MgZn₂NiO₄ (Cmmm) by DFT-r2SCAN => mean electron mass 0.27 electron masses
Sn₂Pt₂SSe₇ (Cm), freestanding sheet, 1 ML by DFT-r2SCAN => mean electron mass 0.47 electron masses
SrSn₂O₃ (Cmcm) by DFT-r2SCAN => mean electron mass 0.18 electron masses
LaTl2BiSe4 (P2/m) by rSCAN => mean electron mass 0.21 electron masses
Ba₅SrS₄O₂ (C2/m) by r²SCAN+D3(BJ)-ATM => mean electron mass 0.52 electron masses
Ga₂TeS (P-3m1), freestanding sheet, 1 ML by rev-vdW-DF2 => mean electron mass 0.19 electron masses
Hg3ZnS4 (Cm) by DFT-r2SCAN (remark: doubtful: the gap is so narrow that the bands may be inverted) => mean electron mass 0.04 electron masses
gamma-PdCl₂, freestanding sheet, 4 layers thick by rVV10 => mean electron mass 0.69 electron masses
Bi₅Sb₃S₁₂ (Pm) by rev-vdW-DF2 => mean electron mass 0.48 electron masses
MgZn₂V₂O₈ (C2/m) by DFT-r2SCAN (remark: doubtful) => mean electron mass 4.47 electron masses
Al₄B₂N₂AsP₃ (P1) by MGGAC (remark: doubtful) => mean electron mass 0.33 electron masses
Ba2AuN (R-3m) by EV93 => mean electron mass 0.30 electron masses